Crystal & System & Theory & Remark & Energy relative to the wurtzite phase [meV per formula unit] \\
\hline
Fm3̄m Al$_{0.83}$Sc$_{0.17}$N with oxygen on 12.5% of its anion sites and charge-compensating vacancies on 4.17% of its cation sites & zero stress, one Al$_{38}$Sc$_{8}$N$_{42}$O$_{6}$ special quasirandom structure (SQS) & HSE06 on r2SCAN+rVV10 geometries & the same calculation in r2SCAN+rVV10 missed its lab check & 192.2 \\
cubic zinc-blende AlN with 16.7% of the cations substituted by Zn and 16.7% by Si & zero stress, one Al$_{32}$Zn$_{8}$Si$_{8}$N$_{48}$ special quasirandom structure (SQS) & DFT-r2SCAN & not checked against measurements & 0.1 \\
Al$_{0.75}$Sc$_{0.25}$N in the flat-layer P6_3/mmc-type hexagonal structure (planarity imposed), 16.7% of cation sites occupied by Ga & zero stress, one Al$_{28}$Sc$_{12}$Ga$_{8}$N$_{48}$ special quasirandom structure (SQS) & DFT-r2SCAN & not checked against measurements & 176.9 \\
zinc blende GaN with Yb on 16.7% of the cation sites & stress-free, one quasi-random Ga40Yb8N48 cell & DFT-PBEsol & not checked against measurements & 38.2 \\
B3-type Al$_{0.75}$Sc$_{0.25}$N with Y at 16.7% cation-site occupancy & zero stress, one Al$_{28}$Sc$_{12}$Y$_{8}$N$_{48}$ special quasirandom structure (SQS) & DFT (LDA) & not checked against measurements & 123.8 \\
layered hexagonal Al$_{0.67}$Sc$_{0.33}$N with Hf donors on 6.25% of the cation sublattice and compensating metal-site vacancies on 2.08% of it, flat layers imposed & zero stress, one Al$_{28}$Sc$_{16}$Hf$_{3}$N$_{48}$ special quasirandom structure (SQS) & DFT (LDA) & not checked against measurements & 9.8 \\
(Mg, Mo) co-doped layered hexagonal AlN with 12.5% Mg and 4.17% Mo on the cation sites, layers held flat & zero stress, one Al$_{40}$Mg$_{6}$Mo$_{2}$N$_{48}$ special quasirandom structure (SQS) & DFT (LDA) & not checked against measurements & 92.1 \\
rock salt GaN with Er on 41.7% of the cation sites & stress-free, one quasi-random Ga28Er20N48 cell & DFT (LDA) & the same calculation in r2SCAN+rVV10 missed its lab check & 280.4 \\